V3Sn (100) [Pm-3n] on a Ga2O3 (10-11) [R-3c] substrate
functional: r2SCAN+rVV10
remark: this method failed a lab check: work of separation
ideal work of separation (W_sep): 2.91 J/m^2

1L-SnSe on a Mo (100) electrode
functional: r2SCAN+rVV10
remark: the sheet didn't stay whole
unrelaxed work of separation W_sep: 4.202 J/m^2
interface distance d: 1.874 angstrom
work function Φ of the contact: 3.912 eV
vacuum-level shift ΔE_vac upon sheet adsorption: 0.357 eV